First-principles data

Compound  System  Method  Remark  Result
(101) surface of α-cristobalite SiO2 with 4.9 Q³ silanols per nm²  reaction Ga-O-H* + SiH(NMe2)3 → Ga-O-SiH(NMe2)2* + HNMe2 (next cycle's ligand exchange; following O-H* + GaMe3 → O-GaMe2* + CH4 and then O-GaMe2* + H2O → O-GaMe(OH)* + CH4 and then O-GaMe(OH)* + H2O → O-Ga(OH)2* + CH4; the grafted Ga is bonded to one O and one OH of the surface), 1.63 nm² cell  HSE06-D3(BJ)//r2SCAN+rVV10  not checked against measurements; the by-product is still bonded; the starting surface has a lower form  reaction energy ΔE_r before product desorption, referenced to the separated reactants -0.91 eV
surface reaction C5H5* → cyclo[CCHCHCHCH]* + H* over Ir(100)  -  RPBE//rev-vdW-DF2  not checked against measurements  surface reaction energy ΔE, each adsorbate in its own cell 0.62 eV
reaction AlH2(Me-amd)* → AlH(Me-amd)* + H* on Al/Cu-terminated η2-CuAl(001) (axes b < c < a)  Me-amd: N,N'-dimethylacetamidinate  RPBE//rev-vdW-DF2  this method puts whole depositions too far uphill  surface reaction energy ΔE, each adsorbate in its own cell -0.27 eV